Computed values

When an O atom (bonded to 1 In and 2 Ga; 2.97 Å from the defect) at an O vacancy holding one H (charge +1; as H on metal; the missing O was bonded to 2 Ga and 1 Zn; nearest metals Ga at 1.7 Å, Zn at 1.8 Å, Ga at 2.8 Å, Zn at 3.4 Å and Ga at 3.7 Å) in amorphous InGaZnO4 with a low mass density of 5.24 g cm⁻³ is calculated with r²SCAN (remark: such values missed their lab check; a learned potential made the glass; the structure isn't a minimum in HSE06; includes a lasting rearrangement of the glass), the quadrupole coupling C_Q of ¹⁷O is 5.94 MHz and the field-gradient asymmetry η is 0.47.